When Ta3W2Co (P4/mmm) (lattice fixed to that of Ta3W2Mo) is calculated with SG4, the N(E) within ~0.2 eV of EF is 0.861 states/eV per atom.

We ran DFT (r2SCAN) on TiNiSi4 (P4/mmm) ((100)-plane biaxial strain: -1.6%) and found that its N(E) within ~0.2 eV of EF is 0.345 states/eV per atom, its polarization-averaged intraband plasma energy is 3.936 eV, its direction-averaged resistivity scaling figure of merit (ρ0λ) is 16.34 10⁻¹⁶ Ω m², its energy difference ΔE with respect to the unstrained lattice is 7.467 meV/atom and its average of the two in-plane principal stresses (tension taken as positive) is -5.108 GPa.